DFT results

gas-phase dissociation GaMe2Et → GaMe2 + C2H5 by PBE0-D3(BJ)//ωB97X-D3(BJ) (remark: not checked against measurements) -> BDE(0 K) 2.88 eV